compound	symmetry	system	functional	result
AsAuCu2S4	I-42m, #121	197Au Mössbauer parameters	DFT-r2SCAN	quadrupole splitting ΔEQ of Au 1.32 mm/s; main component Vzz of the EFG tensor at Au 12.5 ×10²¹ V/m²; EFG asymmetry parameter η at the Au site 0.00
As4Ca2IrNi3	P-4m2, #115	193Ir Mössbauer parameters	DFT-r2SCAN	quadrupole splitting ΔEQ of Ir -1.86 mm/s; main component Vzz of the EFG tensor at Ir -12.0 ×10²¹ V/m²; EFG asymmetry parameter η at the Ir site 0.00
NdIrGe2	Immm	193Ir Mössbauer spectrum	DFT-r2SCAN	quadrupole splitting ΔEQ of Ir -2.77 mm/s; main component Vzz of the EFG tensor at Ir -16.1 ×10²¹ V/m²; EFG asymmetry parameter η at the Ir site 0.85
AuPd5Y2	I4/mmm, #139	197Au Mössbauer parameters	DFT-r2SCAN	quadrupole splitting ΔEQ of Au -1.99 mm/s; main component Vzz of the EFG tensor at Au -18.8 ×10²¹ V/m²; EFG asymmetry parameter η at the Au site 0.00